First-principles data

Formula, Space group, System, Functional, Remark, Specific surface energy [J m⁻²]
KRhTe2, "R3m, rhombohedral", "(11-20)-oriented surface, slab thickness = 6.1 Å", HSE, doubtful: it includes the strain energy of another functional's geometry, 0.57
pyrite-type PbO2, "Pa-3, cubic", "(001)-oriented surface, slab thickness = 8.1 Å", MACE-MPA-0 (machine-learned potential), -, 0.85
CdHgZn3Se5, "Imm2, orthorhombic", "(100)-oriented surface, slab thickness = 4.1 Å", LDA, doubtful: it includes the strain energy of another functional's geometry, 0.38
CdGePAs, "Cc, monoclinic", "(010)-oriented surface, slab thickness = 16.5 Å", HSE, -, 0.62
KScSe2, R-3m, "(11-20) surface, 9.9 Å film", GGA-PBEsol, -, 0.57
VCr, "Cmmm, orthorhombic", "(010)-oriented surface, slab thickness = 6.2 Å", mBEEF, -, 3.00
Mg2Pd4AuBi, "R-3m, rhombohedral", "(11-20)-oriented surface, slab thickness = 9.1 Å", r²SCAN, -, 0.91
CaTl2I4, "C2/m, monoclinic", "(100)-oriented surface, slab thickness = 6.5 Å", TM, doubtful: it includes the strain energy of another functional's geometry, 0.11
NpTe, "Pm-3m, cubic", "(110)-oriented surface, slab thickness = 10.4 Å", GGA-PBEsol, -, 0.76
SrTiO3, "R-3, rhombohedral", "(10-11)-oriented surface, slab thickness = 13.3 Å", r²SCAN, -, 0.82
Ru2Co2CuAl5, "P4/mmm, tetragonal", "(110)-oriented surface, slab thickness = 6.3 Å", r²SCAN, "doubtful: the cells may be in different spin or electronic states, so their differences needn't come from the stated change", 2.13
Hf6Zn7, "R-3m, rhombohedral", "(10-11)-oriented surface, slab thickness = 13.3 Å", r²SCAN, -, 1.98
Mn6FeCo5, Immm, "(001) surface, 5.9 Å film", HISS, doubtful: it includes the strain energy of another functional's geometry, 1.29
Nb2WSi2, "P4/mbm, tetragonal", "(100)-oriented surface, slab thickness = 9.8 Å", BEEF-vdW, doubtful: it includes the strain energy of another functional's geometry, 2.51
PbSn2S2Se, Cmc21, "(110) surface, 17.0 Å film", LAK, doubtful: it includes the strain energy of another functional's geometry, 0.05
NbTi2C3, P-3m1, "(10-10) surface, 10.7 Å film", r2SCAN+SOC, -, 3.81
Ba2GaSe, "Cmcm, orthorhombic", "(001)-oriented surface, slab thickness = 6.8 Å", r²SCAN, -, 0.60
TaZn8, "I4/mmm, tetragonal", "(100)-oriented surface, slab thickness = 8.2 Å", GGA-PBEsol, -, 1.06
Cd4HgS3Se2, "Imm2, orthorhombic", "(100)-oriented surface, slab thickness = 8.4 Å", LDA, doubtful: it includes the strain energy of another functional's geometry, 0.51
Sc3GeN, "P4/mbm, tetragonal", "(101)-oriented surface, slab thickness = 7.1 Å", r²SCAN, -, 1.56
Ca2PdAl3, P63/mmc, "(10-10) surface, 4.8 Å film", vdW-DF3-opt2, doubtful: it includes the strain energy of another functional's geometry, 1.02
LuZnSn2, "P4/nmm, tetragonal", "(100)-oriented surface, slab thickness = 8.5 Å", r²SCAN, -, 0.91
Ir, -, "(311)-oriented surface, slab thickness = 10.4 Å", HSE03, doubtful: it includes the strain energy of another functional's geometry, 3.23
Ag2CdSiS3Te, "Cm, monoclinic", "(010)-oriented surface, slab thickness = 15.7 Å", r²SCAN, -, 0.35